monoclinic TiV₅C₃ (space group C2/m), (10-1) face
functional: r²SCAN+rVV10
surface energy per unit area: 3.24 J/m²

orthorhombic Ba₃Sn(PF₆)₈ (space group Amm2), (011) face
functional: r²SCAN+rVV10
remark: perhaps lowered by a distortion
surface energy per unit area: 0.14 J/m²